## SiHCl₃(ads) → SiCl₃(ads) + H(ads) over Si-precovered (14.4 per nm²) Ru/Si-terminated RuSi(110) of the CsCl type, 0.97 nm² cell
r2SCAN+rVV10//rev-vdW-DF2 results
remark: the same calculation in rev-vdW-DF2 missed its lab check on clean surfaces' barriers; the clean surface's value is doubtful; it binds differently on the clean surface
energy of the transition state less that on the clean surface, both relative to the gas: 0.97 eV